First-principles data

Task: estimate the ωB97M-V/C-PCM//B3LYP-D4 result for aqueous Ge–H oxidation of germanium, modeled as a GeH₂(GeH₃)-H cluster, with H₂O₂ as the oxidant (one-step oxidation, [etchant] = 1 M, 3 extra explicit H2O) (remark: this method missed its lab check; the change with temperature is unreliable; B3LYP-D4 and ωB97M-V disagree, so the saddle may be misplaced; probably too high, as this functional overestimates saddles with a long O-O bond; ωB97M-V's barriers for Ge and SiGe are far above those from measured etch rates).
Answer: log10 of the reaction rate per bond in 1/s from the Eyring equation at 80 °C with 1 M etchant -15.2

Q: What does transition-state theory on rev-vdW-DF2//r2SCAN+rVV10 give for the reaction aniline → NHPh* + H* (by N-H scission, opening one of the surface's Si-O bonds) on dehydrated amorphous SiO₂ with 1.4 free OH groups per nm² and strained, exposed Si atoms (A = 1.45 nm², P = 10 Pa) (remark: this method missed its lab check on sticking probabilities; one patch of a glass that a learned potential made; the slab has a lower form)?
A: The Arrhenius activation energy at 250 °C, relative to the adsorbed state is 0.53 eV, the log10 of the rate constant from the adsorbed state in s⁻¹ at 250 °C is 8.0, the lg(k_rev/s⁻¹), T = 250 °C is 5.3 and the lg(rf / s⁻¹) per site, reverse reaction excluded, T = 250 °C is 4.4.